First-principles data

[r2SCAN] tetragonal Cr1 Ni6 Sb1 (P4/mmm, tetragonal): mean atomic volume = 12 Å³ per atom
[r2SCAN+rVV10] triclinic C20H20N6O8Zn (P-1, triclinic): mean atomic volume = 9 Å³ per atom
[r2SCAN] cubic Fe2 Ga1 Ru1 (F-43m, cubic): mean atomic volume = 13 Å³ per atom
[r2SCAN] rhombohedral Fe6 N1 Pd12 (R-3m, rhombohedral): mean atomic volume = 14 Å³ per atom
[r2SCAN] monoclinic Ag3 Cd2 O6 Pu1 (C2/m, monoclinic): mean atomic volume = 16 Å³ per atom
[r2SCAN] monoclinic Hf1 La1 N4 Y2 (P2/m, monoclinic): mean atomic volume = 15 Å³ per atom
[r2SCAN+U] monoclinic Mn1 Na3 O6 Y2 (C2/m, monoclinic): mean atomic volume = 13 Å³ per atom
[r2SCAN] monoclinic Ag1 Au2 Pd1 Sn6 (P21/c, monoclinic): mean atomic volume = 23 Å³ per atom
[r2SCAN] Ca11Mn2N10 (Cm): mean atomic volume = 18 Å³ per atom
[r2SCAN] tetragonal Cr1 Pd12 V3 (P4/mmm, tetragonal): mean atomic volume = 15 Å³ per atom
[r2SCAN] monoclinic Cs1 H4 Na1 Zn1 (P21/m, monoclinic): mean atomic volume = 17 Å³ per atom
[r2SCAN+U] monoclinic Br5 K1 Pu1 (C2/c, monoclinic): mean atomic volume = 39 Å³ per atom
[r2SCAN+U] cubic Cl3 Fe1 Mn7 O10 (Fm-3m, cubic): mean atomic volume = 14 Å³ per atom
[r2SCAN] orthorhombic Ga2 La3 Ru1 (Pnma, orthorhombic): mean atomic volume = 27 Å³ per atom
[r2SCAN+rVV10] trigonal Cd2 Cu2 Sb4 Sr3 (P-3m1, trigonal): mean atomic volume = 28 Å³ per atom
[r2SCAN+rVV10] monoclinic Ge1 Rh1 Te4 (C2/m, monoclinic): mean atomic volume = 26 Å³ per atom
[r2SCAN+U] SrYCoO4 (C2): mean atomic volume = 12 Å³ per atom
[r2SCAN] tetragonal Ru5 Sc4 W1 (P4/mmm, tetragonal): mean atomic volume = 16 Å³ per atom
[r2SCAN] tetragonal Al1 Os2 V2 (I4/mmm, tetragonal): mean atomic volume = 13 Å³ per atom
[r2SCAN] rhombohedral Ni2 Sb1 Sn1 Ti2 (R3m, rhombohedral): mean atomic volume = 17 Å³ per atom
[r2SCAN] monoclinic Au2 O4 Y1 (C2/c, monoclinic): mean atomic volume = 13 Å³ per atom
[r2SCAN] orthorhombic In6 Sc5 (Immm, orthorhombic): mean atomic volume = 23 Å³ per atom
[r2SCAN] orthorhombic Ca1 Mg2 Zn6 (Immm, orthorhombic): mean atomic volume = 18 Å³ per atom
[r2SCAN] monoclinic Ag1 Au2 Ga1 (P21/c, monoclinic): mean atomic volume = 17 Å³ per atom
[r2SCAN+U+rVV10] MnFeBr4 (C2/m): mean atomic volume = 26 Å³ per atom
[r2SCAN] orthorhombic As1 Ba1 Cu1 S3 (Pbam, orthorhombic): mean atomic volume = 25 Å³ per atom
[r2SCAN] monoclinic Pd1 S4 Ti2 (C2/m, monoclinic): mean atomic volume = 17 Å³ per atom
[r2SCAN+U] monoclinic F5 Mn6 O7 (Cm, monoclinic): mean atomic volume = 11 Å³ per atom
[r2SCAN] Na2LiTlF6 (P21/c): mean atomic volume = 13 Å³ per atom
[r2SCAN] tetragonal Au1 Ca3 In2 (P4/mmm, tetragonal): mean atomic volume = 27 Å³ per atom
[r2SCAN] tetragonal LaCmO2Cl2 (P4mm, tetragonal): mean atomic volume = 19 Å³ per atom
[r2SCAN] cubic ordered In0.25Ga0.75 (Fm-3m, cubic): mean atomic volume = 20 Å³ per atom